Relaxed structures from a DFT study of O on Ge's site at the coherent twin boundary on (111) in Ge (Fd-3m)

They can include metastable forms and reference structures, such as a clean host or a free molecule. Learned potentials proposed many of the starting structures, and made any amorphous part.

A guest at one site (Ge239O), relaxed in r2SCAN:
240
Lattice="12.042 -6.9525 0 0 13.9049 0 0 0 32.7976" pbc="T T T"
Ge 9.983 3.455 0.039
Ge 2.059 10.409 0.041
O 0.006 13.102 0.559
Ge 0.001 13.602 2.326
Ge 10.047 -3.517 2.399
Ge 8.016 -0.055 2.44
Ge 3.994 -0.023 2.414
Ge 1.995 3.435 2.399
Ge 6.018 3.438 2.443
Ge 0 6.929 2.441
Ge 4.026 6.898 2.441
Ge 8.048 6.929 2.413
Ge 6.024 10.39 2.443
Ge 9.993 3.4 2.483
Ge 2.05 10.354 2.485
Ge 0.001 2.154 3.076
Ge 6.002 -1.195 3.243
Ge 10.042 -1.205 3.243
Ge 3.999 2.288 3.247
Ge 2.001 5.747 3.243
Ge 6.042 5.758 3.243
Ge 8.045 9.24 3.247
Ge 7.998 2.246 3.283
Ge 9.993 5.711 3.28
Ge 0.001 9.237 3.271
Ge 4.045 9.199 3.284
Ge 2.051 12.664 3.281
Ge -0.001 2.22 5.588
Ge 6.009 -1.19 5.702
Ge 10.036 -1.198 5.696
Ge 4.01 2.287 5.702
Ge 8.018 2.269 5.729
Ge 2.005 5.754 5.696
Ge 6.032 5.763 5.702
Ge 10.033 5.754 5.727
Ge 0 9.236 5.721
Ge 4.023 9.222 5.73
Ge 8.031 9.24 5.702
Ge 2.008 12.707 5.728
Ge 8.024 -2.346 6.521
Ge 2.002 1.127 6.516
Ge 6.008 1.122 6.541
Ge 10.038 1.117 6.535
Ge 0 4.553 6.466
Ge 4.019 4.606 6.52
Ge 8.025 4.592 6.538
Ge 2.005 8.069 6.535
Ge 6.035 8.075 6.541
Ge 10.041 8.079 6.515
Ge 4.017 11.545 6.54
Ge 0 11.552 6.543
Ge 8.026 -2.338 9.002
Ge 2.001 1.137 8.999
Ge 6.014 1.133 9.016
Ge 10.036 1.13 9.012
Ge 0 4.589 8.965
Ge 4.017 4.614 9.002
Ge 8.028 4.608 9.015
Ge 2.007 8.083 9.012
Ge 6.029 8.085 9.017
Ge 10.042 8.089 8.999
Ge 0 11.563 9.018
Ge 4.015 11.561 9.016
Ge 6.02 -1.184 9.836
Ge 10.042 -1.192 9.815
Ge -0.001 2.292 9.831
Ge 4.007 2.297 9.828
Ge 8.026 2.29 9.834
Ge 1.998 5.76 9.815
Ge 6.021 5.769 9.836
Ge 10.033 5.773 9.831
Ge -0.001 9.244 9.834
Ge 4.015 9.242 9.834
Ge 8.034 9.25 9.828
Ge 2.008 12.726 9.831
Ge 6.023 -1.173 12.29
Ge 10.041 -1.177 12.276
Ge 0.001 2.305 12.288
Ge 4.011 2.306 12.285
Ge 8.028 2.303 12.289
Ge 2.003 5.776 12.276
Ge 6.021 5.779 12.29
Ge 10.035 5.783 12.287
Ge 0.001 9.257 12.289
Ge 4.015 9.255 12.289
Ge 8.032 9.258 12.285
Ge 2.009 12.736 12.287
Ge 10.036 -3.488 13.108
Ge 4.015 -0.011 13.107
Ge 8.033 -0.016 13.102
Ge 2.006 3.464 13.108
Ge 6.019 3.463 13.107
Ge 10.035 3.465 13.105
Ge 0 6.939 13.103
Ge 4.009 6.937 13.102
Ge 8.027 6.942 13.107
Ge 2.007 10.418 13.105
Ge 6.023 10.415 13.107
Ge 0 13.893 13.106
Ge 6.023 -3.478 15.566
Ge 10.036 -3.477 15.567
Ge 0 -0.001 15.565
Ge 4.016 0 15.565
Ge 8.032 -0.003 15.562
Ge 2.007 3.475 15.567
Ge 6.02 3.475 15.566
Ge 10.035 3.476 15.564
Ge 4.011 6.949 15.562
Ge 0.001 6.95 15.563
Ge 8.028 6.952 15.565
Ge 2.008 10.429 15.563
Ge 10.035 -5.794 16.385
Ge 4.015 -2.318 16.384
Ge 8.029 -2.317 16.388
Ge 2.007 1.158 16.385
Ge 6.024 1.158 16.383
Ge 10.036 1.159 16.383
Ge 0 4.636 16.387
Ge 4.013 4.635 16.388
Ge 8.027 4.635 16.384
Ge 2.006 8.112 16.383
Ge 6.018 8.11 16.384
Ge 0 11.588 16.384
Ge 10.035 -5.784 18.844
Ge 4.015 -2.307 18.842
Ge 8.03 -2.305 18.849
Ge 2.008 1.168 18.844
Ge 6.025 1.169 18.843
Ge 10.037 1.171 18.842
Ge 0.001 4.647 18.846
Ge 4.013 4.647 18.849
Ge 8.028 4.646 18.843
Ge 2.006 8.124 18.842
Ge 6.018 8.122 18.843
Ge 0 11.599 18.843
Ge 8.026 -4.625 19.66
Ge 2.007 -1.149 19.663
Ge 6.02 -1.146 19.664
Ge 10.038 -1.142 19.666
Ge 0 2.329 19.662
Ge 4.016 2.328 19.66
Ge 8.03 2.331 19.664
Ge 2.004 5.81 19.666
Ge 6.021 5.806 19.665
Ge 10.034 5.804 19.663
Ge 0 9.283 19.664
Ge 4.012 9.283 19.665
Ge 8.027 -4.613 22.115
Ge 2.007 -1.139 22.119
Ge 6.018 -1.135 22.12
Ge 10.04 -1.126 22.123
Ge 0.001 2.341 22.117
Ge 4.017 2.339 22.115
Ge 8.032 2.342 22.122
Ge 2.004 5.826 22.123
Ge 6.025 5.818 22.121
Ge 10.037 5.814 22.12
Ge 0.001 9.297 22.121
Ge 4.012 9.294 22.122
Ge 6.02 -3.453 22.94
Ge 10.032 -3.447 22.928
Ge 0 0.022 22.939
Ge 4.009 0.023 22.946
Ge 8.025 0.025 22.942
Ge 2.01 3.506 22.929
Ge 6.022 3.499 22.94
Ge 4.017 6.977 22.942
Ge 8.034 6.976 22.946
Ge 10.038 3.5 22.953
Ge 0 6.991 22.964
Ge 2.004 10.453 22.954
Ge 6.02 -3.442 25.42
Ge 10.032 -3.433 25.401
Ge 0 0.035 25.417
Ge 4.003 0.033 25.427
Ge 8.024 0.037 25.42
Ge 2.01 3.52 25.401
Ge 6.022 3.51 25.42
Ge 10.039 3.514 25.438
Ge 4.017 6.989 25.421
Ge 8.038 6.984 25.428
Ge 2.004 10.467 25.438
Ge -0.001 7.016 25.455
Ge 8.035 -4.597 26.237
Ge 6.017 -1.123 26.24
Ge 10.034 -1.117 26.24
Ge 0.001 2.366 26.2
Ge 4.008 2.355 26.238
Ge 8.026 2.353 26.249
Ge 2.008 5.835 26.24
Ge 6.025 5.829 26.24
Ge 4.018 9.305 26.248
Ge 1.997 -1.124 26.264
Ge 10.046 5.829 26.264
Ge 0.001 9.341 26.315
Ge -0.001 2.368 28.635
Ge 8.028 -4.578 28.693
Ge 1.995 -1.094 28.726
Ge 6.005 -1.116 28.693
Ge 10.041 -1.11 28.692
Ge 4.012 2.376 28.693
Ge 8.024 2.359 28.705
Ge 1.999 5.843 28.692
Ge 6.035 5.835 28.693
Ge 10.046 5.858 28.726
Ge 4.018 9.311 28.704
Ge 0.001 9.395 28.806
Ge 10.053 -5.723 29.508
Ge 4.002 -2.278 29.522
Ge 8.024 -2.263 29.502
Ge 1.99 1.23 29.508
Ge 6.004 1.2 29.516
Ge 10.035 1.207 29.523
Ge 0 4.671 29.505
Ge 4.017 4.69 29.503
Ge 8.039 4.675 29.522
Ge 2.008 8.16 29.524
Ge 6.037 8.151 29.514
Ge 0 11.742 29.709
Ge 10.371 -5.747 31.94
Ge 8.02 -2.303 31.95
Ge 1.674 1.204 31.941
Ge 4.004 -2.275 31.978
Ge 5.925 1.178 31.969
Ge 10.006 1.167 31.973
Ge 0.001 4.701 31.964
Ge 4.023 4.651 31.952
Ge 8.038 4.677 31.979
Ge 2.042 8.123 31.973
Ge 6.116 8.13 31.967
Ge 0.001 11.616 32.278
Ge 10.05 -3.451 32.747
Ge 1.991 3.501 32.747
Ge 6.022 -3.457 32.785
Ge 7.97 0.006 32.785
Ge 3.811 0.056 32.756
Ge 6.019 3.496 32.785
Ge 0 6.994 32.786
Ge 4.072 6.962 32.786
Ge 8.231 7.011 32.755

A guest at one site (Ge239O), relaxed in r2SCAN:
240
Lattice="12.042 -6.9525 0 0 13.9049 0 0 0 32.7976" pbc="T T T"
Ge 6.066 -3.503 -0.002
Ge 10.039 -3.485 0.039
Ge 8.037 6.953 0.04
Ge 11.785 -6.802 2.145
Ge 3.953 0.007 2.429
Ge 7.983 0.046 2.445
Ge 12.004 0.024 2.449
Ge 1.952 3.46 2.439
Ge 5.982 3.497 2.449
Ge 10.022 3.534 2.44
Ge 3.952 6.968 2.445
Ge 1.972 10.478 2.429
Ge 5.999 -3.463 2.452
Ge 9.994 -3.4 2.485
Ge 7.942 6.95 2.485
Ge 1.822 -1.051 3.079
Ge 3.976 2.326 3.248
Ge 12.017 2.349 3.248
Ge 8.007 2.364 3.248
Ge 1.956 5.791 3.248
Ge 8.003 -4.619 3.271
Ge 11.973 -4.614 3.261
Ge 5.975 -1.138 3.252
Ge 9.982 -1.097 3.285
Ge 5.942 5.81 3.285
Ge 9.985 5.848 3.261
Ge 3.974 9.301 3.252
Ge 1.915 -1.106 5.595
Ge 7.992 -4.614 5.721
Ge 11.997 -4.623 5.719
Ge 5.983 -1.137 5.704
Ge 9.994 -1.124 5.731
Ge 3.98 2.331 5.704
Ge 8.001 2.346 5.706
Ge 12.013 2.339 5.704
Ge 1.969 5.802 5.706
Ge 5.97 5.812 5.731
Ge 10.002 5.826 5.719
Ge 3.976 9.291 5.704
Ge 9.997 -5.771 6.549
Ge 3.941 -2.275 6.466
Ge 7.989 -2.297 6.539
Ge 12.002 -2.297 6.531
Ge 1.969 1.174 6.515
Ge 5.993 1.181 6.525
Ge 10.006 1.192 6.542
Ge 3.972 4.645 6.542
Ge 7.991 4.661 6.531
Ge 12.011 4.661 6.516
Ge 1.974 8.125 6.525
Ge 5.984 8.136 6.539
Ge 10.007 -5.777 9.024
Ge 3.969 -2.291 8.968
Ge 7.998 -2.3 9.015
Ge 12.014 -2.303 9.011
Ge 1.979 1.169 9.001
Ge 6 1.176 9.005
Ge 10.012 1.181 9.018
Ge 3.984 4.645 9.018
Ge 8.002 4.653 9.011
Ge 12.02 4.655 9.001
Ge 1.982 8.122 9.005
Ge 5.992 8.129 9.015
Ge 7.999 -4.619 9.839
Ge 12.019 -4.621 9.834
Ge 1.979 -1.143 9.832
Ge 5.983 -1.146 9.818
Ge 10.007 -1.142 9.835
Ge 3.988 2.326 9.83
Ge 8.003 2.335 9.836
Ge 12.022 2.335 9.83
Ge 1.979 5.807 9.836
Ge 5.992 5.808 9.835
Ge 10.011 5.806 9.834
Ge 3.983 9.296 9.818
Ge 8.011 -4.624 12.293
Ge 12.029 -4.625 12.29
Ge 5.997 -1.151 12.278
Ge 1.991 -1.149 12.29
Ge 10.018 -1.148 12.29
Ge 3.997 2.324 12.287
Ge 8.011 2.329 12.291
Ge 12.028 2.33 12.287
Ge 1.99 5.804 12.291
Ge 6.004 5.804 12.29
Ge 10.021 5.802 12.29
Ge 3.996 9.288 12.279
Ge 12.027 -6.944 13.109
Ge 6.003 -3.466 13.106
Ge 10.021 -3.468 13.108
Ge 3.998 0.008 13.11
Ge 8.007 0.007 13.102
Ge 12.026 0.011 13.109
Ge 1.993 3.485 13.109
Ge 6.003 3.484 13.109
Ge 10.02 3.484 13.109
Ge 3.997 6.967 13.102
Ge 8.013 6.961 13.108
Ge 1.992 10.439 13.11
Ge 12.037 -6.949 15.567
Ge 6.014 -3.472 15.565
Ge 10.031 -3.473 15.566
Ge 4.008 0.003 15.57
Ge 8.019 0.002 15.563
Ge 12.037 0.005 15.568
Ge 2.002 3.48 15.568
Ge 6.014 3.479 15.568
Ge 10.029 3.479 15.568
Ge 4.008 6.96 15.563
Ge 8.023 6.955 15.566
Ge 2.002 10.433 15.57
Ge 10.03 -5.791 16.387
Ge 4.009 -2.315 16.39
Ge 8.023 -2.316 16.384
Ge 12.037 -2.314 16.386
Ge 2.002 1.162 16.388
Ge 6.016 1.16 16.391
Ge 10.027 1.159 16.385
Ge 4.009 4.641 16.385
Ge 8.023 4.637 16.386
Ge 12.036 4.638 16.388
Ge 2.003 8.114 16.391
Ge 6.017 8.114 16.384
Ge 10.04 -5.797 18.846
Ge 4.02 -2.321 18.848
Ge 8.034 -2.322 18.843
Ge 2.011 1.157 18.847
Ge 10.038 1.153 18.844
Ge 0.005 4.633 18.845
Ge 4.02 4.635 18.845
Ge 8.033 4.632 18.845
Ge 6.028 8.108 18.843
Ge 0.004 11.585 18.847
Ge 6.027 1.154 18.851
Ge 2.014 8.109 18.851
Ge 8.034 -4.639 19.665
Ge 2.012 -1.162 19.665
Ge 6.03 -1.168 19.668
Ge 10.04 -1.165 19.666
Ge 0.004 2.315 19.666
Ge 4.019 2.317 19.663
Ge 8.035 2.314 19.667
Ge 2.013 5.788 19.667
Ge 6.028 5.791 19.666
Ge 10.039 5.79 19.666
Ge 0.002 9.265 19.663
Ge 4.026 9.266 19.668
Ge 8.046 -4.645 22.123
Ge 2.023 -1.168 22.12
Ge 6.044 -1.175 22.125
Ge 10.05 -1.17 22.124
Ge 0.012 2.31 22.123
Ge 4.029 2.313 22.118
Ge 8.047 2.312 22.124
Ge 2.022 5.781 22.124
Ge 6.039 5.788 22.123
Ge 10.048 5.788 22.123
Ge 0.012 9.26 22.118
Ge 4.041 9.259 22.125
Ge 0.014 -0.009 22.941
Ge 4.038 -0.009 22.928
Ge 8.046 -0.007 22.946
Ge 6.038 3.469 22.942
Ge 0.015 6.941 22.942
Ge 4.029 6.939 22.946
Ge 2.027 10.412 22.928
Ge 6.049 -3.493 22.968
Ge 10.048 -3.488 22.955
Ge 2.018 3.462 22.953
Ge 10.053 3.473 22.952
Ge 8.044 6.946 22.955
Ge 10.058 -3.493 25.439
Ge 0.024 -0.014 25.42
Ge 4.054 -0.016 25.4
Ge 8.059 -0.012 25.424
Ge 2.024 3.454 25.435
Ge 6.048 3.465 25.42
Ge 10.063 3.473 25.435
Ge 0.023 6.934 25.42
Ge 4.039 6.932 25.424
Ge 8.054 6.94 25.439
Ge 2.04 10.402 25.4
Ge 6.071 -3.505 25.459
Ge 2.05 -1.182 26.188
Ge 6.056 -1.175 26.244
Ge 4.045 2.298 26.234
Ge 8.057 2.307 26.246
Ge 2.031 5.776 26.246
Ge 4.047 9.25 26.244
Ge 0.033 9.254 26.234
Ge 8.087 -4.668 26.319
Ge 10.063 -1.171 26.256
Ge 0.015 2.294 26.267
Ge 6.046 5.777 26.256
Ge 10.064 5.794 26.267
Ge 2.062 -1.191 28.622
Ge 6.061 -1.182 28.697
Ge 10.07 -1.173 28.714
Ge 0.013 2.279 28.732
Ge 4.06 2.297 28.687
Ge 8.066 2.312 28.7
Ge 2.03 5.763 28.7
Ge 6.051 5.769 28.714
Ge 10.074 5.801 28.732
Ge 0.04 9.24 28.687
Ge 4.053 9.246 28.697
Ge 8.122 -4.69 28.811
Ge 2.048 1.115 29.441
Ge 0.059 11.575 29.44
Ge 4.053 -2.34 29.504
Ge 8.07 -2.339 29.533
Ge 6.065 1.141 29.51
Ge 10.073 1.155 29.523
Ge 0.027 4.607 29.532
Ge 4.036 4.605 29.522
Ge 8.067 4.626 29.531
Ge 2.045 8.083 29.51
Ge 6.061 8.086 29.533
Ge 10.147 -5.858 29.756
Ge 2.009 0.856 31.871
Ge 0.261 11.737 31.87
Ge 4.084 -2.358 31.963
Ge 12.04 -2.351 31.988
Ge 8.061 -2.307 31.983
Ge 6.062 1.159 31.962
Ge 10.113 1.258 31.979
Ge 3.965 4.517 31.978
Ge 8.055 4.653 31.988
Ge 2.028 8.076 31.962
Ge 6.027 8.076 31.983
O 0.732 -0.423 32.218
Ge 10.2 -5.89 32.332
Ge 4.089 -0.051 32.783
Ge 8.089 0.044 32.79
Ge 1.922 3.276 32.78
Ge 6.04 3.47 32.792
Ge 10.165 3.65 32.78
Ge 0.016 6.939 32.791
Ge 4.005 6.877 32.791
Ge 2.089 10.391 32.783
